Task: estimate the r²SCAN+rVV10 on rescaled rev-vdW-DF2 geometries result for a layer of atomic O on the Mo/Si-terminated tetragonal MoSi2(110) surface (9.3 oxygen atoms per square nanometer) (remark: the same calculation in rev-vdW-DF2 missed its lab check on pure metals).
Answer: integral adsorption energy per O atom relative to gaseous H$_{2}$O − H$_{2}$, negative if exothermic -0.85 eV